Computed values

r2SCAN run on Si-I, H-Ag pair (Hᵢ–Ag_{Si}), lowest formation energy configuration for each q finished: relaxation volume in charge state -1 with the Fermi level at the valence band maximum = 8.8 Å^3, V_rel (q = -1, E_F = CBM) = 11.6 Å^3, minimum dE_f/dε over defect orientations for biaxial tensile strain in the (001) plane, q = -1, E_F at the VBM = -74 meV/%, biaxial strain coefficient of the defect formation energy ((001) plane, tensile positive), highest value over all orientations, charge state -1, Fermi energy at the valence-band edge = -61 meV/%, minimum ∂E_form/∂ε over orientations, uniaxial tension along [110] with lateral relaxation, charge state -1, Fermi level at E_v = -79 meV/%, upper limit over orientations of the formation energy vs. tensile strain slope, uniaxial stress along [110], charge -1, Fermi energy at the valence band edge = 22 meV/%
DD-r²SCAN run on zincblende GaAs (space group F4̄3m), Ag-on-Ga substitution, lowest formation energy configuration for each q finished: relaxation volume in charge state -2 with the Fermi level at the valence band maximum = 7.3 Å^3, V_rel (q = -2, E_F = CBM) = -29.2 Å^3, formation energy shift per percent of tensile biaxial (001) strain, q = -2, at E_F = E_V = -39 meV/%, dE_f/dε (uniaxial stress ∥ [110], tensile ε > 0, q = -2, E_F = E_VBM) = -19 meV/%
DD-r²SCAN run on monoclinic Ga₂O₃, Ca-C pair (Ca_{Ga}–C_{O}), lowest formation energy configuration for each q (remark: not checked against measurements) finished: relaxation volume ΔV_rel of the 0 charge state = 13.6 Å^3
DD-r²SCAN run on α-Al₂O₃, Y-Mg pair (Y_{Al}–Mg_{Al}), lowest formation energy configuration for each q (remark: not checked against measurements) finished: relaxation volume in charge state +1 with the Fermi level at the valence band maximum = 19.2 Å^3, V_rel (q = +1, E_F = CBM) = 27.2 Å^3
DD-r²SCAN run on Cu₂O (space group Pn3̄m), vacancy-Cl pair (Vac_{Cu}–Cl_{O}), lowest formation energy configuration for each q (remark: not checked against measurements) finished: relaxation volume ΔV_rel of the 0 charge state = 1.5 Å^3, strain derivative of the formation energy in charge state 0 under tensile biaxial strain in the (001) plane = -3 meV/%, minimum ∂E_form/∂ε over orientations, uniaxial tension along [110] with lateral relaxation, charge state 0 = -5 meV/%, dE_f/dε for uniaxial stress ∥ [110] (ε > 0 in tension, q = 0, max. over orientations) = 3 meV/%
DD-r²SCAN run on alpha-quartz SiO2 (space group P3221), C on Si's site next to S on O's site, in its lowest form at each charge (remark: not checked against measurements) finished: relaxation volume ΔV_rel of the 0 charge state = -8.2 Å^3, strain derivative of the formation energy in charge state 0 under tensile biaxial strain in the (001) plane = 25 meV/%, minimum ∂E_form/∂ε over orientations, uniaxial tension along [100] with lateral relaxation, charge state 0 = -15 meV/%, dE_f/dε for uniaxial stress ∥ [100] (ε > 0 in tension, q = 0, max. over orientations) = 61 meV/%
r2SCAN run on wurtzite GaN, Be-Mn pair (Beᵢ–Mn_{Ga}), lowest formation energy configuration for each q (remark: not checked against measurements) finished: relaxation volume in charge state +1 with the Fermi level at the valence band maximum = 8.9 Å^3, V_rel (q = +1, E_F = CBM) = 14.6 Å^3, formation energy shift per percent of tensile biaxial (001) strain, q = +1, at E_F = E_V = -125 meV/%, minimum ∂E_form/∂ε over orientations, uniaxial tension along [100] with lateral relaxation, charge state +1, Fermi level at E_v = -49 meV/%, upper limit over orientations of the formation energy vs. tensile strain slope, uniaxial stress along [100], charge +1, Fermi energy at the valence band edge = -28 meV/%
PBEsol run on rock-salt TaC (space group Fm-3m), interstitial He, in the lowest form on its migration path (remark: not checked against measurements) finished: relaxation volume ΔV_rel = 5.4 Å^3
HSE06 run on CuAu-I ordered InGaAs2 (space group P-4m2), Si on In's site next to a vacancy of In, an ordered alloy, in its lowest form at each charge (remark: not checked against measurements) finished: relaxation volume in charge state -1 with the Fermi level at the valence band maximum = -42.1 Å^3, V_rel (q = -1, E_F = CBM) = -58.8 Å^3, formation energy shift per percent of tensile biaxial (001) strain, q = -1, at E_F = E_V = 243 meV/%, formation energy change per unit tensile strain under uniaxial stress along [100] (tetragonal axes), lowest value over orientations, q = -1, E_F at the valence band maximum = 69 meV/%, max ∂E_form/∂ε for uniaxial stress along tetragonal [100], tension positive, maximum taken over orientations, charge state q = -1, ε_F = VBM = 168 meV/%
PBEsol run on hexagonal GeO₂, S interstitial, at the lowest point of the migration energy curve (remark: a rival form or path lies close; not checked against measurements) finished: relaxation volume ΔV_rel of the 0 charge state = 24.2 Å^3
PBEsol run on body-centered cubic Ta, Sn on a lattice site (remark: this method missed its lab check) finished: relaxation volume ΔV_rel = 3.0 Å^3, slope of the defect formation energy versus biaxial strain in the (110) plane (tensile positive) = -37 meV/%, slope of defect formation energy vs. axial tensile strain, uniaxial stress in the [100] direction = -10 meV/%
HSE06 run on bixbyite In₂O₃ (space group Ia3̄), O-W pair (Oᵢ–W_{In}), lowest formation energy configuration for each q (remark: an unsure charge correction; not checked against measurements) finished: relaxation volume in charge state +3 with the Fermi level at the valence band maximum = 7.5 Å^3, V_rel (q = +3, E_F = CBM) = 25.3 Å^3
DD-r²SCAN run on 4H-SiC (space group P63mc), B on Si's site next to a vacancy of Si, in its lowest form at each charge (remark: the spin is unsure; the pair may not be bound; not checked against measurements) finished: relaxation volume in charge state -2 with the Fermi level at the valence band maximum = -3.3 Å^3, V_rel (q = -2, E_F = CBM) = -4.2 Å^3, formation energy shift per percent of tensile biaxial (001) strain, q = -2, at E_F = E_V = 139 meV/%, minimum ∂E_form/∂ε over orientations, uniaxial tension along [100] with lateral relaxation, charge state -2, Fermi level at E_v = 27 meV/%, upper limit over orientations of the formation energy vs. tensile strain slope, uniaxial stress along [100], charge -2, Fermi energy at the valence band edge = 83 meV/%
DD-r²SCAN run on monoclinic HfO2 (space group P21/c), F on O's site next to Zr on Hf's site, in its lowest form at each charge (remark: not checked against measurements) finished: relaxation volume in charge state +1 with the Fermi level at the valence band maximum = 0.1 Å^3, V_rel (q = +1, E_F = CBM) = 1.3 Å^3, formation energy shift per percent of tensile biaxial (001) strain, q = +1, at E_F = E_V = 1 meV/%, dE_f/dε (uniaxial stress ∥ [100], tensile ε > 0, q = +1, E_F = E_VBM) = 31 meV/%
DD-r²SCAN run on zincblende GaP, H-S pair (Hᵢ–S_{P}), lowest formation energy configuration for each q (remark: not checked against measurements) finished: relaxation volume ΔV_rel of the 0 charge state = 6.2 Å^3, strain derivative of the formation energy in charge state 0 under tensile biaxial strain in the (001) plane = -40 meV/%, minimum ∂E_form/∂ε over orientations, uniaxial tension along [110] with lateral relaxation, charge state 0 = -28 meV/%, dE_f/dε for uniaxial stress ∥ [110] (ε > 0 in tension, q = 0, max. over orientations) = -11 meV/%
r2SCAN run on W (space group Pm-3n), P trapped at a vacancy, the lowest of the inequivalent W sites, P next to 10 W (remark: rough, from a coarse k-mesh) finished: relaxation volume ΔV_rel = -2.9 Å^3
HSE06 run on wurtzite AlN, Mg-Ca pair (Mg_{Al}–Ca_{Al}), lowest formation energy configuration for each q (remark: the spin is unsure; not checked against measurements) finished: relaxation volume ΔV_rel of the 0 charge state = 16.9 Å^3, strain derivative of the formation energy in charge state 0 under tensile biaxial strain in the (001) plane = -389 meV/%, minimum ∂E_form/∂ε over orientations, uniaxial tension along [100] with lateral relaxation, charge state 0 = -142 meV/%, dE_f/dε for uniaxial stress ∥ [100] (ε > 0 in tension, q = 0, max. over orientations) = -136 meV/%
DD-r²SCAN run on zincblende InP (space group F4̄3m), vacancy-C pair (Vac_{P}–C_{P}), lowest formation energy configuration for each q finished: relaxation volume in charge state +2 with the Fermi level at the valence band maximum = 2.6 Å^3, V_rel (q = +2, E_F = CBM) = 30.6 Å^3, minimum dE_f/dε over defect orientations for biaxial tensile strain in the (001) plane, q = +2, E_F at the VBM = -29 meV/%, biaxial strain coefficient of the defect formation energy ((001) plane, tensile positive), highest value over all orientations, charge state +2, Fermi energy at the valence-band edge = -1 meV/%, minimum ∂E_form/∂ε over orientations, uniaxial tension along [110] with lateral relaxation, charge state +2, Fermi level at E_v = -27 meV/%, upper limit over orientations of the formation energy vs. tensile strain slope, uniaxial stress along [110], charge +2, Fermi energy at the valence band edge = 0 meV/%
HSE06 run on wurtzite ZnO (space group P6₃mc), S-N pair (S_{O}–N_{O}), lowest formation energy configuration for each q (remark: not checked against measurements) finished: relaxation volume ΔV_rel of the 0 charge state = 13.0 Å^3, strain derivative of the formation energy in charge state 0 under tensile biaxial strain in the (001) plane = -151 meV/%, minimum ∂E_form/∂ε over orientations, uniaxial tension along [100] with lateral relaxation, charge state 0 = -50 meV/%, dE_f/dε for uniaxial stress ∥ [100] (ε > 0 in tension, q = 0, max. over orientations) = -39 meV/%
r2SCAN run on rhombohedral perovskite LaAlO₃, Ni-on-Al substitution, lowest formation energy configuration for each q (remark: rough, as the host's stress is far from linear; not checked against measurements) finished: relaxation volume in charge state +1 with the Fermi level at the valence band maximum = -0.4 Å^3, V_rel (q = +1, E_F = CBM) = -1.4 Å^3, formation energy shift per percent of tensile biaxial (001) strain, q = +1, at E_F = E_V = 0 meV/%, dE_f/dε (uniaxial stress ∥ [100], tensile ε > 0, q = +1, E_F = E_VBM) = 0 meV/%
DD-r²SCAN run on monoclinic ZrO₂ (space group P2₁/c), vacancy-Ti pair (Vac_{O}–Ti_{Zr}), lowest formation energy configuration for each q (remark: not checked against measurements) finished: relaxation volume ΔV_rel of the 0 charge state = -4.0 Å^3
DD-r²SCAN run on MgO (space group Fm-3m), F on O's site next to Ga on Mg's site, in its lowest form at each charge (remark: not checked against measurements) finished: relaxation volume ΔV_rel of the 0 charge state = 11.7 Å^3, strain derivative of the formation energy in charge state 0 under tensile biaxial strain in the (001) plane = -184 meV/%, strain coefficient of the formation energy for uniaxial stress along [110], tension positive, charge state q = 0 = -86 meV/%
r2SCAN run on Ni₂Al₃ (space group P3̄m1), interstitial P diffusion, P displacing Al from its lattice site at rest, top saddle point for migration within (001), 3 Ni + 6 Al neighbours, Al host atoms off their ideal sites (remark: rough, from a coarse k-mesh) finished: relaxation volume ΔV_rel = 9.6 Å^3
DD-r²SCAN run on cubic BAs (space group F4̄3m), As-As pair (As_{B}–As_{B}), lowest formation energy configuration for each q (remark: not checked against measurements) finished: relaxation volume in charge state +1 with the Fermi level at the valence band maximum = 34.0 Å^3, V_rel (q = +1, E_F = CBM) = 33.0 Å^3, minimum dE_f/dε over defect orientations for biaxial tensile strain in the (001) plane, q = +1, E_F at the VBM = -531 meV/%, biaxial strain coefficient of the defect formation energy ((001) plane, tensile positive), highest value over all orientations, charge state +1, Fermi energy at the valence-band edge = -358 meV/%, minimum ∂E_form/∂ε over orientations, uniaxial tension along [110] with lateral relaxation, charge state +1, Fermi level at E_v = -261 meV/%, upper limit over orientations of the formation energy vs. tensile strain slope, uniaxial stress along [110], charge +1, Fermi energy at the valence band edge = -119 meV/%